{"formula": "gas-phase dissociative electron attachment e⁻ + Hf(MeCp)2Me(OMe) → Hf(MeCp)2Me⁻ + OCH3", "xc": "ωB97M-V//ωB97X-D3(BJ)", "remark": "not checked against measurements", "Eth (thermochemical, 0 K) [eV]": 4.49}
{"formula": "a-InGaZnO4 at a low density of 4.75 g/cm³", "case": "Zn atom (neighbours O at 1.88, 1.97 and 1.98 Å; H at 1.74 Å; nearest metal In at 2.99 Å; 1.74 Å from the defect) at an O vacancy holding one H (charge +1; as H on metal; the missing O was bonded to 1 In, 1 Ga and 1 Zn; nearest metals In at 2.0 Å, Zn at 2.0 Å, Ga at 3.4 Å, In at 3.6 Å and Zn at 4.1 Å)", "xc": "LAK ΔSCF on r²SCAN geometries", "remark": "not checked against measurements; a learned potential made the glass; without the cell's charged background, about 0.2 eV higher per unit of positive charge", "Zn 2p core-level binding energy shift relative to the Zn average in the defect-free film [eV]": 0.21}
{"formula": "monolayer of SnSe isostructural with SnS", "case": "at -2% strain along the zigzag axis with the other axis held, relaxed from a polar start", "xc": "r²SCAN+rVV10", "remark": "not checked against measurements", "calculated electronic band gap [eV]": 1.2}
{"formula": "gas-phase reaction Te(SiMe3)2 + H2O → Te(SiMe3)(OH) + SiHMe3", "xc": "CCSD(T)//PBE0-D3(BJ)", "remark": "not checked against measurements; the barrier from the reactants' complex may be much higher", "single-step enthalpy of the transition state relative to separated reactants at 298 K [kJ mol⁻¹]": 313.2}
{"formula": "wurtzite ZnO", "sg": "P63mc", "case": "Fe on Zn's site, charge +1, spin 5/2, about C3v symmetry, nucleus: O with 4 Zn at 1.96 to 1.98 Å, 4.95 Å from the atom with the most spin, mean of 9 alike", "xc": "DFT-HSE06", "principal component of A(¹⁷O) with the smallest absolute value [MHz]": -0.10, "¹⁷O principal hyperfine coupling constant (middle by magnitude) [MHz]": -0.12, "principal component of A(¹⁷O) with the largest absolute value [MHz]": -0.64, "core-polarisation term of the isotropic ¹⁷O HFCC [MHz]": 0.07}
{"formula": "SiGe (F-43m) with B replacing 3.12% of the Si atoms (7.3×10²⁰ cm⁻³)", "case": "ordered alloy, periodic array of neutral dopants, at the undoped r2SCAN lattice, no spin-orbit coupling", "xc": "HSE06 on r²SCAN geometries", "remark": "this method missed its lab check", "calculated Eg(doped) − Eg(undoped), taken between host-like band edges [eV]": -0.037}
{"formula": "tetragonal (P42/nmc) Hf0.5Zr0.5O2 with Ce on 9.38% of the cation sites", "case": "stress-free, one quasi-random Zr15Hf14Ce3O64 cell", "xc": "DFT (LDA)", "min(apc, bpc, cpc) [Å]": 5.049, "bpc (apc ≤ bpc ≤ cpc) [Å]": 5.065, "longest cell edge in the pseudocubic setting [Å]": 5.115}
{"formula": "OH-terminated α-cristobalite SiO2(101), 4.9 single SiOH/nm²", "case": "reaction O-H* + B(OEt)3 → O-B(OEt)2* + EtOH (first ligand exchange), 1.63 nm² cell", "xc": "r²SCAN+rVV10", "remark": "not checked against measurements", "adsorption energy before reaction (negative if bound) [eV]": -1.09, "ΔE_rxn from the separated reactants to the separated products [eV]": -0.35, "reaction energy for the lowest-energy site found, between separated reactants and separated products [eV]": -0.51, "reaction energy from separated reactants to adsorbed products, before desorption [eV]": -1.01, "energy required to desorb the gaseous product [eV]": 0.65}
{"formula": "ZrO2:Mg (Pca2₁, 3.12% cation-site substitution, 1.56% of O sites vacant for charge balance)", "case": "(111) film at +2% biaxial strain, one quasi-random Zr31MgO63 cell, uniform polarization reversal with oxygen crossing the cation planes, through Pbcm", "xc": "DFT-r2SCAN", "remark": "the same calculation in r2SCAN+rVV10 missed its lab check; real films switch at far lower fields", "intrinsic coercive field for forward switching, from the steepest slope of the energy path [MV/cm]": 15.5, "intrinsic coercive field from the maximum slope of the switching path, backward [MV/cm]": 14.6}
{"formula": "fcc aluminum", "case": "Mg–vacancy pair moving on the Al sublattice, path: the lowest for long-range travel", "xc": "DFT-r2SCAN", "remark": "a rival form or path lies close; the same calculation in PBEsol missed its lab check", "lowest principal value of the elastic dipole difference, saddle point minus orientation-averaged ground state (positive = expansive) [eV]": -0.5, "ΔP2 (ΔP1 ≤ ΔP2 ≤ ΔP3), principal values of the saddle-point elastic dipole minus the orientation-averaged ground-state dipole, positive = expansive [eV]": 0.8, "largest eigenvalue of ΔPij = Pij(saddle) − ⟨Pij(ground state)⟩ averaged over orientations (positive for lattice expansion) [eV]": 6.1}
{"formula": "second transition state in the aqueous cleavage of the Si-Si bond of SiH(OH)2-SiH3 (a cluster model of silicon) by water", "case": "3 further explicit waters, in pure water, direct path with no adduct; at this point: 2 H transfers", "xc": "B3LYP-D4/C-PCM", "Si–Si distance to the leaving group [Å]": 4.263, "magnitude of the imaginary frequency ν‡ [cm^-1]": 747}
{"formula": "H/AlN(0001)", "case": "reaction GaH(g) + H* → GaH2* (insertion in a surface bond) at a surface Al atom, H on three top atoms in four, 1.00 nm² cell", "xc": "ωB97M-V//r²SCAN+rVV10", "remark": "not checked against measurements", "adsorption energy before reaction (negative if bound) [eV]": -2.61, "product energy referenced to the separated reactants [eV]": -2.60}